| compound | space group | system | functional | remark | result |
|---|---|---|---|---|---|
| Ti12CO3N2 | No. 35 | at 5 GPa | HSE03 | - | density of states within about 0.4 eV of the Fermi energy 0.412 states/eV per atom |
| Nb2WVO8 | No. 65 | - | AM05 | not the ground state | density of states within about 0.4 eV of the Fermi energy 0.549 states/eV per atom; degree of spin polarisation around E_F 16.40 %; maximum atom-resolved spin moment 1.714 Bohr magnetons |
| Bi2InS4Cl | No. 12 | - | HSE | - | theoretical lowest direct band-gap energy E_dir 2.531 eV |
| La2RhPdB2N2 | No. 115 | - | PET-OMat-S (machine-learned potential) | - | G_VRH 61.85 GPa; Hill-averaged Young's modulus 162.8 GPa; c11 191.5 GPa; c12 124.3 GPa; c13 114.9 GPa; c33 246.4 GPa |